Task: estimate the r²SCAN result for ZnIn2SnN4 [I-4] (on the lattice of ZnGa2SnN4).
Answer: lowest optical phonon at the zone centre (negative if imaginary) 107.8 cm⁻¹

Q: What does GGA-PBEsol give for monoclinic ordered AlSi$_{0.25}$Ge$_{0.75}$P [Cm] ((001)-plane biaxial strain: -2%)?
A: The lowest optical phonon at the zone centre (negative if imaginary) is 58.99 cm⁻¹.

Task: estimate the PBE0 result for Li2BaCaAs2 [P-3m1].
Answer: lowest optical phonon at the zone centre (negative if imaginary) 75.85 cm⁻¹

Task: estimate the HSE12 result for Pt3Rh [Pm-3m] (on the lattice of Mn3Rh).
Answer: lowest optical phonon at the zone centre (negative if imaginary) 228.8 cm⁻¹

Q: What does PET-OMAD-S (machine-learned potential) give for orthorhombic Zr$_{3}$PdPt$_{2}$Zn$_{3}$In$_{3}$ [Imm2] (P = 10 GPa)?
A: The lowest optical phonon at the zone centre (negative if imaginary) is 18.09 cm⁻¹.

Q: What does GGA-PBEsol give for Sc4NiCu3 [P4/mmm]?
A: The lowest optical phonon at the zone centre (negative if imaginary) is 74.57 cm⁻¹, the resistivity from phonons at 300 K (in the basal plane) is 20.11 μΩ cm, the resistivity from phonons at 300 K (along c) is 22.61 μΩ cm, the electron-phonon coupling constant λ is 0.420 and the electrons' mean free path at 300 K is 4.535 nm.

Task: estimate the PET-MAD-S 1.6+D3(BJ) (machine-learned potential) result for rhombohedral strontium hexafluorotitanate [R$\bar{3}$m].
Answer: lowest optical phonon at the zone centre (negative if imaginary) -69.47 cm⁻¹

Task: estimate the r2SCAN+rVV10 result for monoclinic ordered HgGaS$_{1.5}$Se$_{0.5}$ [Cm].
Answer: lowest optical phonon at the zone centre (negative if imaginary) 29.63 cm⁻¹